HfTi2B6 (hafnium titanium boride) [No. 191] by r2SCAN -> absorptive part ε2 of the interband dielectric function averaged from 800 to 2500 nm 35
Rh-Nb-Ga compound Rh2NbGa [No. 139] by r2SCAN -> absorptive part ε2 of the interband dielectric function averaged from 800 to 2500 nm 30
SrPt2B2C [No. 139] by r2SCAN -> absorptive part ε2 of the interband dielectric function averaged from 800 to 2500 nm 17
LaCuI (lanthanum copper iodide) [No. 164] by r2SCAN+rVV10 -> absorptive part ε2 of the interband dielectric function averaged from 800 to 2500 nm 14
LaZrNi2P2 (lanthanum zirconium nickel phosphide) [No. 164] by r2SCAN -> absorptive part ε2 of the interband dielectric function averaged from 800 to 2500 nm 18
Ti-Mo-Ir compound Ti6MoIr5 [No. 65] by r2SCAN -> absorptive part ε2 of the interband dielectric function averaged from 800 to 2500 nm 28
HfTi7N8 (hafnium titanium nitride) [No. 225] by r2SCAN -> absorptive part ε2 of the interband dielectric function averaged from 800 to 2500 nm 8.5
Y-Zn-Ga compound Y2Zn15Ga2 [No. 166] by r2SCAN -> absorptive part ε2 of the interband dielectric function averaged from 800 to 2500 nm 48
La-Mg-Bi compound LaMg2Bi2 [No. 164] by r2SCAN+rVV10 -> absorptive part ε2 of the interband dielectric function averaged from 800 to 2500 nm 7.0
Ti2NbV2B6 (titanium niobium vanadium boride) [No. 65] by r2SCAN -> absorptive part ε2 of the interband dielectric function averaged from 800 to 2500 nm 39
Ir-Zn-Ga compound IrZn2Ga [No. 194] by r2SCAN -> absorptive part ε2 of the interband dielectric function averaged from 800 to 2500 nm 25
BaPt3GaSi (barium platinum gallium silicide) [No. 63] by r2SCAN -> absorptive part ε2 of the interband dielectric function averaged from 800 to 2500 nm 17
Zr3Bi2Te (zirconium bismuth telluride) [No. 63] by r2SCAN -> absorptive part ε2 of the interband dielectric function averaged from 800 to 2500 nm 29
W-Pt compound WPt5 [No. 189] by r2SCAN -> absorptive part ε2 of the interband dielectric function averaged from 800 to 2500 nm 60
BaPdSi2 (barium palladium silicide) [No. 59] by r2SCAN -> absorptive part ε2 of the interband dielectric function averaged from 800 to 2500 nm 11
Rh-Be-Zn compound Rh5Be6Zn [No. 71] by r2SCAN -> absorptive part ε2 of the interband dielectric function averaged from 800 to 2500 nm 30
Y2IrPt3Ge4 (yttrium iridium platinum germanide) [No. 115] by r2SCAN -> absorptive part ε2 of the interband dielectric function averaged from 800 to 2500 nm 23
Hf6CoGe2 [P-62m] by r2SCAN -> absorptive part ε2 of the interband dielectric function averaged from 800 to 2500 nm 32
C14 ScFe2 [No. 194] by r2SCAN -> absorptive part ε2 of the interband dielectric function averaged from 800 to 2500 nm 39
Sc8CTe4Se3 [R-3m] by r2SCAN -> absorptive part ε2 of the interband dielectric function averaged from 800 to 2500 nm 19
Mn3CP [No. 63] by r2SCAN -> absorptive part ε2 of the interband dielectric function averaged from 800 to 2500 nm 36
La-Ru-Sn compound La2RuSn4 [No. 38] by r2SCAN -> absorptive part ε2 of the interband dielectric function averaged from 800 to 2500 nm 27
Ta-V-Rh compound Ta2VRh9 [No. 123] by r2SCAN -> absorptive part ε2 of the interband dielectric function averaged from 800 to 2500 nm 43
Ca2AlSi2 (calcium aluminum silicide) [No. 127] by r2SCAN -> absorptive part ε2 of the interband dielectric function averaged from 800 to 2500 nm 19